Simulation summary

Crystal & Space group & experiment & Theory & Result \\
\hline
rocksalt caesium hydride & Fm-3m, No. 225 & formation enthalpy -12 kcal/mol, or -0.26 eV/atom (298 K) & r2SCAN+rVV10 & formation energy per atom -0.29 eV/atom \\
CaBiO(PO4) & P21/c, No. 14 & - & r2SCAN+rVV10 & formation energy per atom -2.54 eV/atom \\
WMn3Al4Si4 & P4/nmm, No. 129 & - & r²SCAN & formation energy per atom -0.26 eV/atom \\
NiRhSe4 & P2/m, No. 10 & - & r²SCAN & largest atomic magnetic moment 0.99 μB; net magnetization 0.00 T; spin polarization ratio at the Fermi energy (absolute value) 0.00 %; min(E_non-FM) − EFM -44.4 meV per magnetic atom \\
Hf5C2 & Cm, No. 8 & - & r²SCAN & ρ 12.72 g/cc; energy relative to the most stable decomposition products 10 meV/atom; DOS at the Fermi level 0.38 per eV per atom \\
Rb2HgP & R-3m & - & r²SCAN & K0 17 GPa \\
Re3Tc5OsGe & Amm2 & - & r²SCAN & formation energy per atom -0.04 eV/atom \\
Na21CaZr12O35(NO2) & Cm, No. 8 & - & derived from DFT (r2SCAN) & energy gap Eg of the r²SCAN calculation used as input to G₀W₀ 2.71 eV \\
MnFeO3 & Ibca, No. 73 & - & r2SCAN+U & K0 185 GPa \\
ZrTa2O7 & P-1, No. 2 & - & r2SCAN+rVV10 & total magnetic moment per atom 0.00 μB/atom \\
BaPd6TiSe2S6(10-11) slab & R-3, No. 148 & - & r²SCAN & surface energy 0.46 J/m2 \\
ThAg2P2 & P-3m1, No. 164 & - & r²SCAN & total magnetic moment per atom 0.00 μB/atom \\